DFT results

1. HCO adsorbed on the MeCp-precovered Rh(111) surface (1.9 MeCp/nm²), 1.57 nm² cell: rev-vdW-DF2 (remark: this method missed its lab check on clean surfaces) formation energy (against CH4(g), H2O(g) and H2(g)) 1.16 eV
2. perovskite-phase BaTiO$_{3}$ with 1 indium and 1 tantalum co-substituted for titanium in every 8 formula units, lowest arrangement found, stress-free, space group Cm: HSE06 on r2SCAN+rVV10 geometries (remark: not checked against measurements) theoretical band gap 3.64 eV
3. bare a-Al$_{2}$O$_{3}$, surface O atom (bonded to 2 Al, and to C of the adsorbate; 0.1 Å above the adsorbate-free surface's top heavy atom) beside intact adsorbed acetylacetone (enol), coverage 0.90 per nm²: HSE06 ΔSCF on r2SCAN+rVV10 geometries (remark: one small patch, and a learned potential made the glass; at best metastable, as a reacted form is lower) core-level O 1s binding energy (from the vacuum level of the adsorbate-free surface, calibrated to one measured line) 538.14 eV, core-level O 1s binding-energy shift (relative to the substrate's own line) 1.32 eV
4. fcc Ir(111) / one sheet of h-BN / fcc Ir(111) junction, listed from the bottom up, matched at 13:16:13 surface cells, strained by up to 1.2%, each crystal's close-packed rows turned from the last one's by 14° then 14°, the two leads twinned, taking the sheet's zigzag rows: rev-vdW-DF2 (remark: the same calculation in r2SCAN missed its lab check; an idealized interface) work of adhesion (between the lower Ir and the h-BN) 0.47 J/m²
5. Cl diffusion along the coincidence interface of Cu(111) with two sheets of 2H-MoS2, matched at 19:12 surface cells, rotated by 6.6°, MoS2 strained by -0.2% and -0.2%: rev-vdW-DF2 (remark: the same calculation in r2SCAN missed its lab check; an idealized interface) activation energy including any defect formation (along [-101]) 1.00 eV, activation energy including any defect formation (along [1-21]) 1.00 eV, activation energy in the easiest direction minus the bulk's -0.38 eV, activation energy in the easiest direction minus the bulk's, plus the segregation energy -1.70 eV
6. amorphous SiBCN with 8 at.% H (Si$_{28}$B$_{24}$N$_{54}$C$_{8}$H$_{10}$ model), reaction Si-C + CH3OH → Si-OCH3 + H-C of one molecule with one Si-C bond, at one 1.81 Å bond picked as typical, with the attacked Si bonded to 2 N and 2 C, and the leaving C to 2 B and 2 Si at angles of 81°, 104° and 132° to the bond, with the molecule beside it, before it reacts: r2SCAN+rVV10 (remark: the glass is a bond-switching model) Bader charge of the attacked Si 2.94 e, Bader charge of the leaving C -2.72 e, Bader charge of the molecule's O -1.20 e, Bader charge of the transferred H 0.63 e
7. Pbcn-phase HfO$_{2}$ with Sc and P substituting 9.38% and 9.38% of the cations, respectively, stress-free, one quasi-random Hf26Sc3P3O64 cell: r2SCAN (remark: not checked against measurements) energy relative to the polar Pca21 phase 49.2 meV per formula unit
8. bare Pd(111), N atom (in C6H14NSi; bonded to 2 C and Si) of reacted SiH3(NiPr2) (split into C6H14NSi (on Pd) and 3 × H (on Pd)), coverage 0.95 per nm²: r2SCAN ΔSCF on r2SCAN+rVV10 geometries (remark: its lab check passed, but had no case like this; other products may be lower) core-level N 1s binding energy (from the Fermi level, calibrated to one measured line) 397.96 eV